Hf1 O4 Si1 in No. 141, Si$_\text{Hf}$, ground-state structure at each charge state q | HSE06 hybrid DFT (remark: not checked against measurements) | relaxation volume (charge -2, Fermi level at the valence band top): 10.6 Å³ | relaxation volume (charge -2, Fermi level at the conduction band bottom): 2.7 Å³ | slope of the formation energy with tensile biaxial strain in the (001) plane (charge -2, Fermi level at the valence band top): -182 meV/% | slope of the formation energy with tensile strain under uniaxial stress along [100] (charge -2, Fermi level at the valence band top, minimum over orientations): -92 meV/% | slope of the formation energy with tensile strain under uniaxial stress along [100] (charge -2, Fermi level at the valence band top, maximum over orientations): -81 meV/%
α-MoSi$_2$, Ta$_\text{Mo}$ | r2SCAN meta-GGA (remark: not checked against measurements) | relaxation volume: 2.9 Å³ | slope of the formation energy with tensile biaxial strain in the (001) plane: -26 meV/% | slope of the formation energy with tensile strain under uniaxial stress along [100]: -10 meV/%